{"formula": "monoclinic ZnMg5", "sg": "Cm, #8", "xc": "r²SCAN", "resistivity times mean free path along worst axis [×10⁻¹⁶ Ω m²]": 12.3}